Computed values

At the r2SCAN+rVV10 level, a (110)-oriented surface of tetragonal GePd$_{8}$ [#139] shows a surface energy per unit area of 1.85 J/m^2.